Computed values

1. CoCuGa in P2/m, #10: r²SCAN magnetization M 0.0 μ_B/atom
2. silicon grown at 550 °C under a hydrogen partial pressure of 10^0 bar with indium and tin concentrations of 10^16.1 and 10^20 cm⁻³ respectively: VASP (PBEsol with hybrid band edges) decimal logarithm of the hole number density per cubic centimetre 16.07, acceptor ionization energy 0.0977 eV, μ − μ_sat 0.445 eV
3. C8Cs5 in R-3m, #166: r2SCAN+rVV10 magnetization M 0.0 μ_B/atom
4. cadmium-doped InSe with a dopant concentration of 10^18 cm⁻³, grown at 325 °C and anion share 0.6: our DFT code (r2SCAN) decimal logarithm of the hole number density per cubic centimetre 17.57, acceptor ionization energy 0.0587 eV, log10 of the compensating charge density in cm⁻³ 17.32, μ − μ_sat 0.316 eV
5. Co2Ga3Ni in P2_1/m, #11: r²SCAN magnetization M 0.3 μ_B/atom
6. HfIrPd2 in P4/mmm, #123: r²SCAN calculated E_gap 0.0 eV
7. L12 AlZr3(110) surface: r2SCAN+rVV10 E_vac − E_F 3.9 eV
8. AlILa in R-3m, #166: r²SCAN density 4.65 g/cm^3, ΔE vs. competing phases -28 meV atom⁻¹, cohesive energy E_c 4.08 eV/atom, Fermi-level density of states 0.39 per eV per atom
9. AlRe in P4/nmm, #129: r²SCAN formation enthalpy -0.4 eV/atom
10. beta-GeSe2: optB86b-vdW energy barrier for interlayer sliding 5.59 meV/Å^2, interlayer sliding barrier (at the harder gap if there are two) 5.59 meV/Å^2
11. HPtTi(001) surface in P4/nmm, #129: r²SCAN surface formation energy 1.3 J/m²
12. NaCl-type CaSe, ion: Ca, by: vacancy: the learned potential PET-MAD (on structures that it relaxed and DFT didn't) vacancy-mediated Ca migration barrier (MLIP) 1.74 eV, Ca vacancy migration barrier for 3D diffusion (machine-learning potential) 1.74 eV
13. UO2Br2 in Cmce, (100) surface: r2SCAN+rVV10 semilocal ionisation potential IP = E_vac − E_V 8.19 eV, CBM depth below vacuum (semi-local functional) 6.29 eV
14. AlNaO6Ti2 in P-3, #147: r²SCAN cell volume per atom 11 Å3/atom
15. NbO2Br in Pnma: HSE calculated E_g (direct) 2.83 eV
16. calcite-type BGaO3 in R-3c, #167, start: r²SCAN: GW (G₀W₀@r2SCAN) calculated E_gap 7.3 eV